Simulation summary

r2SCAN with spin-orbit coupling run on tetragonal AgMg2InTe4 (space group I-42m) finished: split-off energy of the valence edge in r2SCAN = 0.655 eV, spin splitting at the valence edge in r2SCAN = 0.000 meV, spin splitting at the conduction edge in r2SCAN = 0.000 meV, linear coefficient of the conduction edge's spin splitting in r2SCAN = 0.07 eV Å, share of Rashba's pattern in the conduction edge's spins in r2SCAN = 0.00 %
DFT (PBEsol) run on La3Ru8B6 (space group Fmmm) finished: density = 9.19 g/cm³, energy above competing phases = 4 meV/atom, states at Fermi level = 0.75 per eV per atom
hybrid DFT (HSE06) run on LiInTeSe (space group Cc) finished: computed band gap = 2.3 eV
DFT (r2SCAN) run on monoclinic Zr40AlSi24 (space group Pm), spin polarization neglected finished: density = 5.77 g/cm³, cohesive energy = 6.13 eV/atom, states at Fermi level = 0.423 per eV per atom
the study of a defect (r2SCAN+rVV10, against HSE06's band edges) run on orthorhombic SnPOF7 (space group Pbca), Ga_Sn finished: defect's formation energy in mid-gap, under the growth that favours it = 2.25 eV
DFT (r2SCAN) run on rhombohedral CuHf6N4(01-18) (space group R-3m) finished: surface energy = 1.8 J/m²
DFT (r2SCAN) run on orthorhombic HfNiSb (space group Pnma) finished: volume = 17 Å³ per atom
r2SCAN+rVV10 run on monoclinic Sr2Rh2Sb(11-1) (space group C2/c) finished: work function = 2.9 eV